compound & symmetry & method & result \\
\hline
Ge$_{3}$SCl$_{4}$ & Cc & r2SCAN + SOC & valence-band spin splitting 1 meV; CB spin splitting 14 meV \\
K$_{3}$Ir$_{2}$H$_{9}$ & P6$_{3}$/mmc & r2SCAN + SOC & valence-band spin splitting 0.00 meV; valence-band spin-splitting coefficient α 0.00 eV Å; CB spin splitting 0.00 meV; coefficient α of the linear-in-k spin splitting in the conduction band 0.00 eV Å \\
β-calcium metaphosphate & - & r2SCAN + SOC & valence-band spin splitting 0.00 meV; valence-band spin-splitting coefficient α 0.00 eV Å; CB spin splitting 0.00 meV; coefficient α of the linear-in-k spin splitting in the conduction band 0.00 eV Å \\
Sr4CaAu2O8 & I4/mmm & r2SCAN + SOC & valence-band spin splitting 0.00 meV; valence-band spin-splitting coefficient α 0.00 eV Å; CB spin splitting 0.00 meV; coefficient α of the linear-in-k spin splitting in the conduction band 0.00 eV Å \\